Simulation summary

| crystal | system | theory | remark | result |
|---|---|---|---|---|
| nitrided SiO2 film on the polar 4H-SiC surfaces | C atom (bonded to 1 H at 1.11 Å and 3 Si at 1.90 to 1.97 Å; bonded to the added H; 3.8 Å into the 4H-SiC from the interface at the Si face (0001) of 4H-SiC) at interstitial H (charge +1; 4.5 Å into the 4H-SiC from the interface at the Si face (0001) of 4H-SiC) in a stack | r2SCAN ΔSCF on HSE06 geometries | atoms' shifts narrowly missed their lab check; one small model of the interface | defect-induced shift in the C 1s binding energy of the same atom 1.60 eV |
| Si(100)-(2×1), with one H on each dimer atom | C atom (in CH3; bonded to 3 H, and to Si of the surface; one of 2 alike) of reacted InMe3 (split into CH3In (on Si) and 2 × CH3 (on Si)), coverage 0.85 per nm² | HSE06 ΔSCF on r2SCAN+rVV10 geometries | not checked against measurements; other products may be lower | EB(C 1s) − EB(C 1s, C bonded to 3 H and In in gas-phase InMe3) -0.45 eV |
| α-cristobalite SiO2(101) with 4.9 single silanols per nm² | C atom (in C3H7Cl3MoO; bonded to 3 H and C; one of 2 alike) of the adsorbed product of the step O-MoCl4* + iPrOH → O-MoCl3(OiPr)* + HCl (earlier: MoCl5 binds at O-H and loses Cl as HCl), coverage 0.61 per nm² | PBEsol ΔSCF on r2SCAN+rVV10 geometries | not checked against measurements; the product may have lower forms | core-level C 1s binding-energy shift (relative to C bonded to 3 H and C in gaseous iPrOH) -0.15 eV |
| pristine Mo(110) | C atom (in C4H10Al; bonded to 3 H and C; 3.3 Å above the adsorbate-free surface's top heavy atom) of reacted AlEt3 (split into C4H10Al (on Mo) and C2H5 (on Mo)), areal coverage of 0.89 per square nanometer | RPBE ΔSCF on r2SCAN+rVV10 geometries | not checked against measurements; other products may be lower | core-level C 1s binding-energy shift (relative to C bonded to 3 H and C in gaseous AlEt3, after adding the adsorbate-free surface's work function) -1.26 eV |
| bare α-Al2O3(0001) | C atom (bonded to O and 2 C) of intact adsorbed hexafluoroacetylacetone (enol), coverage 0.73 per nm² | HSE06 ΔSCF on r2SCAN+rVV10 geometries | not checked against measurements; at best metastable, as a reacted form is lower; a bond of the surface opens | ΔEB(C 1s) vs. C bonded to O and 2 C in Hhfac(g) (heavy-neighbor distances 1.31, 1.36 and 1.52 Å) -1.94 eV |
| β-Si3N4 (0001) with surface densities of 6.0 nm⁻² for NH2 and 6.0 nm⁻² for NH | C atom (in C6H19HfN4; bonded to 3 H and C; one of 2 alike) of the adsorbed product of the step N-Hf(NEtMe)3* + N2H4 → N-Hf(NEtMe)2(NHNH2)* + HNEtMe (earlier: Hf(NEtMe)4 binds at N-H and loses NEtMe as HNEtMe), areal coverage of 0.67 per square nanometer | PBEsol ΔSCF on r2SCAN+rVV10 geometries | not checked against measurements; the product may have lower forms | shift in C 1s binding energy from that of C bonded to 3 H and another C in tetrakis(ethylmethylamino)hafnium vapour -1.50 eV |
| 0.25 ML O(fcc)/Ir(111)-(2×2) | C atom (bonded to O and Co; one of 6 alike) of intact adsorbed dicobalt hexacarbonyl tert-butylacetylene, areal coverage of 0.98 per square nanometer | r2SCAN ΔSCF on r2SCAN+rVV10 geometries | not checked against measurements; at best metastable, as a reacted form is lower | core-level C 1s binding-energy shift (relative to C bonded to O and Co in gaseous CCTBA, after adding the adsorbate-free surface's work function) -1.14 eV; initial-state part of the C 1s shift (relative to C bonded to O and Co in gaseous CCTBA, after adding the adsorbate-free surface's work function) 0.99 eV; final-state (screening) part of the C 1s shift (relative to C bonded to O and Co in gaseous CCTBA, after adding the adsorbate-free surface's work function) -2.13 eV |
| H-covered Ru(0001) (θ = 1 ML, fcc sites) | C atom (in C6H12; bonded to 2 H and 2 C; one of 2 alike) of reacted 3-hexyne (turned into C6H11 (with H from the slab, on H and Ru)), areal coverage of 0.99 per square nanometer | RPBE ΔSCF on r2SCAN+rVV10 geometries | not checked against measurements; other products may be lower | core-level C 1s binding-energy shift (relative to C bonded to 2 H and 2 C in gaseous hexyne, after adding the adsorbate-free surface's work function) -2.13 eV |
| hydroxylated monoclinic ZrO2(-111) surface (4.5 bridging OH/nm²) | C atom (bonded to H and 2 C) of intact adsorbed hexafluoroacetylacetone (enol), areal coverage of 0.75 per square nanometer | r2SCAN ΔSCF on r2SCAN+rVV10 geometries | not checked against measurements; at best metastable, as a reacted form is lower; a bond of the surface opens | C 1s core-level shift (CLS) referenced to C bonded to H and 2 C atoms in gas-phase hexafluoroacetylacetone (Hhfac) -2.16 eV; initial-state part of the C 1s shift (relative to C bonded to H and 2 C in gaseous Hhfac) -0.88 eV; final-state (screening) part of the C 1s shift (relative to C bonded to H and 2 C in gaseous Hhfac) -1.28 eV |
| pristine Cu(111) | C atom (bonded to N, and to 3 Cu of the surface) of intact adsorbed CN, areal coverage of 1.14 per square nanometer | r2SCAN ΔSCF on r2SCAN+rVV10 geometries | not checked against measurements | shift in C 1s core ionisation energy (binding energy plus adsorbate-free surface work function) relative to carbon attached to 4 H in CH4 gas -2.00 eV; initial-state C 1s binding energy shift (vs. C bound to 4 H in gaseous CH4, work function of the adsorbate-free surface added) 1.65 eV; core-hole relaxation component of the carbon 1s binding energy shift relative to C bonded to 4 H in an isolated CH4 molecule, vacuum-aligned by adding the work function of the adsorbate-free slab -3.65 eV |
| am-HfO2 with a surface OH concentration of 6.7 per nm² | C atom (bonded to 3 H and C; one of 3 alike) of intact adsorbed tBuCOOH, areal coverage of 0.84 per square nanometer | r2SCAN ΔSCF on r2SCAN+rVV10 geometries | not checked against measurements; one small patch, and a learned potential made the glass; at best metastable, as a reacted form is lower | core-level C 1s binding-energy shift (relative to C bonded to 3 H and C in gaseous tBuCOOH) -1.05 eV; initial-state part of the C 1s shift (relative to C bonded to 3 H and C in gaseous tBuCOOH) 0.18 eV; final-state (screening) part of the C 1s shift (relative to C bonded to 3 H and C in gaseous tBuCOOH) -1.23 eV |
| clean CoSi2(111) surface with Si–Co–Si trilayer termination | C atom (bonded to 3 H and N; one of 4 alike) of intact adsorbed Zr(NEtMe)4, areal coverage of 0.91 per square nanometer | PBEsol ΔSCF on r2SCAN+rVV10 geometries | not checked against measurements | core-level C 1s binding-energy shift (relative to C bonded to 3 H and N in gaseous Zr(NEtMe)4, after adding the adsorbate-free surface's work function) -0.28 eV |
| pristine W(110) | C atom (in C2H6N; bonded to 3 H and N; one of 2 alike) of the adsorbed product of the step Hf(NMe2)4 → Hf(NMe2)3* + NMe2*, areal coverage of 0.88 per square nanometer | r2SCAN ΔSCF on r2SCAN+rVV10 geometries | not checked against measurements; the product may have lower forms | C 1s core-level shift (CLS) referenced to C with 3 H and one N as neighbors in the free Hf(NMe2)4 molecule, with the adsorbate-free substrate's work function added -0.71 eV; initial-state term of the carbon 1s core-level shift (CLS) after adding the adsorbate-free surface's work function, taking carbon bonded to 3 H and N in an isolated Hf[N(CH₃)₂]₄ molecule as zero 1.76 eV; final-state (screening) part of the C 1s shift (relative to C bonded to 3 H and N in gaseous Hf(NMe2)4, after adding the adsorbate-free surface's work function) -2.47 eV |
| 4H-SiC | Cl_C defect, 4H polytype, charge -1, on the C site with 4 Si at 1.88 to 1.90 Å, atom: C with 4 Si at 1.86 to 1.89 Å, 5.4 Å from the defect | r2SCAN ΔSCF | such values missed their lab check | ΔEB(C 1s) relative to the same site in the perfect lattice -0.48 eV; C 1s binding energy minus its site-averaged value in the defect-free lattice -0.50 eV; C 1s BE shift due to initial-state effects, relative to the same lattice site in the pristine bulk -0.42 eV; core-hole screening component of the carbon 1s XPS chemical shift vs. the same crystallographic site in the defect-free crystal -0.06 eV |
| clean RuAl(110) surface | C atom (bonded to 3 H and N, and to Ru of the surface; one of 4 alike) of intact adsorbed Ta(NMe2)5, areal coverage of 1.00 per square nanometer | r2SCAN ΔSCF on r2SCAN+rVV10 geometries | not checked against measurements; at best metastable, as a reacted form is lower | shift in carbon 1s binding energy from that of carbon bonded to 3 H and N in gaseous pentakis(dimethylamino)tantalum, after addition of the adsorbate-free surface's work function -0.76 eV; initial-state part of the C 1s shift (relative to C bonded to 3 H and N in gaseous Ta(NMe2)5, after adding the adsorbate-free surface's work function) 1.83 eV; final-state (screening) part of the C 1s shift (relative to C bonded to 3 H and N in gaseous Ta(NMe2)5, after adding the adsorbate-free surface's work function) -2.59 eV |
| clean TiN(100) surface | C atom (bonded to 2 O and C, and to N of the surface) of intact adsorbed tBuCOOH, areal coverage of 0.86 per square nanometer | RPBE ΔSCF on r2SCAN+rVV10 geometries | not checked against measurements; at best metastable, as a reacted form is lower; the hole is probably overscreened in this small cell | core-level C 1s binding-energy shift (relative to C bonded to 2 O and C in gaseous tBuCOOH, after adding the adsorbate-free surface's work function) -3.31 eV |